DFT results

Crystal & Case & Functional & Si-O bond distance (bond to the leaving group) [angstrom] \\
\hline
the first intermediate in the aqueous cleavage of the Si-O bond of SiF3-OSi(OH)3 (a cluster model of SiO2) by H2O2 (keeping its O-O bond) & 3 further explicit waters, etchant at 1 mol/L, associative path; at this point: adduct & B3LYP-D4/C-PCM & 1.644 \\
second intermediate in the aqueous cleavage of the Si-O bond of SiF-O at a corner of the cage Si4O6, whose other corners bear H (a cluster model of SiO2) by water (helped by H3PO4) & 3 further explicit waters, etchant at 1 mol/L, associative path; at this point: adduct & B3LYP-D4/C-PCM & 1.838 \\